First-principles data

intermetallic TiTaZn4 (P4/mmm) / MACE-MPA-0 (machine-learned potential) / bulk elastic modulus: 126 GPa
scandium nitride Sc2N (I41/amd) / PBEsol / bulk elastic modulus: 119 GPa
Be4CdSSe4 (Imm2) / PBEsol / bulk elastic modulus: 75 GPa
Hf2CuNi3Al2 (P-4m2) / PET-OMat-S (machine-learned potential) / bulk elastic modulus: 153 GPa
RbK4AgSb2 (R-3m) / PBEsol / bulk elastic modulus: 16 GPa
vanadium tin sulfide VSn2S6 (R-3) / rVV10 / bulk elastic modulus: 41 GPa
Cu2SnGeP4 (I-4) / MACE-MPA-0 (machine-learned potential) / bulk elastic modulus: 65 GPa
intermetallic NbMo4Pt2Ru (P-4m2) / MACE-MPA-0 (machine-learned potential) / bulk elastic modulus: 245 GPa
CoZn3Te4 (P-42m) / PBEsol / bulk elastic modulus: 52 GPa
barium aluminum niobium oxide Ba2AlNbO6 (P4/mmm) / MACE-MPA-0 (machine-learned potential) / bulk elastic modulus: 144 GPa
radium strontium oxide Ra4SrO5 (I4/m) / PBEsol / bulk elastic modulus: 70 GPa
Y2HfAs3 (P-3m1) / PBEsol / bulk elastic modulus: 99 GPa
lanthanum palladium telluride La2PdTe (R-3m) / PET-OMat-S (machine-learned potential) / bulk elastic modulus: 49 GPa
NaLiSeO4 (I-4) / SevenNet-l3i5 (machine-learned potential) / bulk elastic modulus: 31 GPa
Ba2Sc2P2C (I4/mmm) / r2SCAN / bulk elastic modulus: 47 GPa
intermetallic LaAuCu4 (F-43m) / HSE06 / bulk elastic modulus: 99 GPa